Calculated properties

With rev-vdW-DF2, we obtain for the reaction CHCHCCH2O* + O* → CCHCCH2O* + OH* on the Ru(10-11) surface (remark: this method missed its lab check) a barrier height from the separately adsorbed reactants of 1.34 eV.
Calculations on Al-terminated RuAl(100) with an adlayer of N atoms (1.07 nm² cell) with r2SCAN+rVV10//rev-vdW-DF2 (remark: not checked against measurements) yield an average formation energy per adsorbate at a coverage of 0.9 nm⁻², relative to gas-phase N2 of -0.54 eV and an average formation energy per adsorbate at a coverage of 11.2 nm⁻², relative to gas-phase N2 of -0.84 eV.
Calculations on a single Mo adatom on Ta(110) with Sn in a quarter of its top layer with RPBE (remark: the same calculation in r2SCAN+rVV10 missed its lab check on metal adatoms; the added element's arrangement is assumed) yield an adatom binding energy relative to the free atom (negative = bound) of -4.024 eV.
Calculations on the reaction of adsorbed HI with adsorbed O to give adsorbed OH and adsorbed I on the Si-terminated (10-12) surface of NbSi2 with RPBE//rev-vdW-DF2 (remark: not checked against measurements; the surface itself rearranges) yield a ΔE_rxn (species adsorbed separately) of -1.15 eV.
With r2SCAN+rVV10, we obtain for the band of the rock of CH3 bonded to C (mixed with the rock of CH3 bonded to N; the highest in wavenumber of 3 such; 5 modes per cell) at the reacting site after the step O-H* + Hf(NEtMe)4 → O-Hf(NEtMe)3* + HNEtMe on α-cristobalite SiO2(101) with a single-silanol density of 4.9 nm⁻² (1.6 nm² cell) (remark: such values missed their lab check in r2SCAN+rVV10; the product may have lower forms) an intensity-weighted average harmonic wavenumber of 1075 cm-1.
Calculations on the reaction [C5H4N]* + Ru(tmm)(CO)3 → [C5H4N]Ru(tmm)(CO)2* + CO (Ru(tmm)(CO)3 = tricarbonyl(trimethylenemethane)ruthenium) at a full inhibitor layer of pyridine (bound by pyridine → C5H4N* + H*; 3.8 per nm²), less one molecule per cell, on bare C54-TiSi2(001) (1.57 nm² cell) with r2SCAN+rVV10 (remark: not checked against measurements; a structure isn't fully relaxed; from a constrained structure, not a true saddle; the slab has a lower form; the true top may be higher) yield a ΔE‡ relative to the separated reactants of 1.93 eV and a barrier height measured from the adsorbed state of 2.59 eV.
Calculations on Si at the Al position neighboring N at the O position in alpha-Al2O3 in R-3c (charge 0, C1 symmetry, local vibrational mode: the only one, mainly a stretch of Si-N) with DFT (r2SCAN) yield a KE(defect N)/KE(mode) of 0.74, a KE(defect Si)/KE(mode) of 0.11 and an angle of the mode eigenvector to the crystallographic c axis at the defect's nitrogen atom of 52 °.
Calculations on the reaction SiCl4(g) → SiCl3* + Cl* (dissociative adsorption; SiCl3 goes to the Ge atom and Cl to the Si atom) at neighbouring atoms of two dimers in one row (bare Si and bare Ge) on 2×1-reconstructed Si(001), otherwise H-terminated (2.36 nm² cell) with transition-state theory on HSE06-D3(BJ)//r2SCAN+rVV10 (remark: r2SCAN+rVV10 missed its lab check on barriers) yield a log₁₀ of the rate of crossing the barrier from the gas, per free site, in s⁻¹, at p = 1 Torr and T = 400 °C of 2.2, a log₁₀ of the rate of crossing the barrier from the gas, per free site, in s⁻¹, at p = 1 Torr and T = 600 °C of 2.2, a log₁₀ of the rate of crossing the barrier from the gas, per free site, in s⁻¹, at p = 1 Torr and T = 800 °C of 2.2, a log₁₀ of the rate of crossing the barrier from the gas, per free site, in s⁻¹, at p = 1 Torr and T = 1000 °C of 2.2, a log10 of the surface reaction rate constant in s⁻¹, starting from the adsorbed state, at 400 °C of 9.7 and a log10 of the surface reaction rate constant in s⁻¹, starting from the adsorbed state, at 600 °C of 10.2.
With harmonic transition-state theory on RPBE//rev-vdW-DF2, we obtain for the reaction SiH2I2* → SiH2I* + I* on Si-terminated tetragonal MoSi2(112) precovered with 12.1 O per nm² (1.24 nm² cell) (remark: the layer has a lower arrangement that the search missed; the barrier may be too high, as the path starts above the reactants' lowest state; the surface itself rearranges; the layer rearranges into a higher form than its reference, and a lower one may exist; may include a further rebuilding of the surface) a base-10 logarithm of the reaction probability per incident gas molecule at 300 °C, if not blocked by the layer of -38.5.
Calculations on Mo on Ti's site in Ti2AlC in P63/mmc with DFT (r2SCAN) (remark: not checked against measurements) yield a solution energy of Mo relative to bulk Mo and bulk Ti of 0.75 eV.
Calculations on the dissociation of MoO2H2 into Mo(O)H2 and O in the gas phase with r2SCAN-D4//ωB97X-D3(BJ) (remark: not checked against measurements) yield a 0 K bond dissociation energy of 6.76 eV.
With ωB97M-V//ωB97X-D3(BJ), we obtain for the gas-phase oxidative addition Rh(hfac)(CO)2 + H2 → RhH2(hfac)(CO)2 (hfac: hexafluoroacetylacetonate) (remark: this method missed its lab check on activation energies) an enthalpic barrier at 298 K from infinitely separated reactants along the singlet reaction path of 81.7 kJ mol⁻¹.
Calculations on gaseous GaCl2 with PBE0-D3(BJ) yield a permanent dipole moment of 1.74 D, an energy of the highest occupied molecular orbital of -7.15 eV, a calculated frontier orbital energy gap of 2.98 eV, a zero-point correction of 5.3 kJ mol⁻¹, a standard molar entropy at 298 K of 302 J/(mol K) and a harmonic frequency of the strongest IR band of 412 cm-1.
Calculations on an unsupported (010) nanosheet comprising 8 cationic layers of orthorhombic Pca21-HfO2 (polar axis c, bare) with r2SCAN+rVV10 (remark: not checked against measurements) yield an avg. bond length of surface O (CN = 2) of 1.98 Å, a Bader partial charge averaged over surface oxygen atoms bridging 2 cations of -1.23 e, an avg. bond length of surface O (CN = 4) of 2.21 Å and a Bader partial charge averaged over surface oxygen atoms bridging 4 cations of -1.36 e.
Calculations on polar orthorhombic (Pca21) ZrO2 with Al on 3.12% of the cation sites and Ta on 3.12% of the cation sites (stress-free, one quasi-random Zr30AlTaO64 cell, uniform polarization reversal with the polar and spacer layers swapping roles) with HSE06 on r2SCAN+rVV10 geometries (remark: the band's highest image may be no saddle; another path to the same state is lower) yield a calculated electronic band gap (at the transition state) of 5.76 eV.
Calculations on adsorbed CH2CCHCCH on Mo(110) with optB88-vdW//rev-vdW-DF2 (remark: the same calculation in rev-vdW-DF2 missed its lab check on binding energies) yield an adsorption Gibbs free energy ΔG_ads(T, p) at T = 200 °C and p = 10 Pa, harmonic approximation of -4.19 eV, an adsorption Gibbs free energy ΔG_ads(T, p) at T = 300 °C and p = 10 Pa, harmonic approximation of -3.87 eV and an adsorption Gibbs free energy ΔG_ads(T, p) at T = 400 °C and p = 10 Pa, harmonic approximation of -3.54 eV.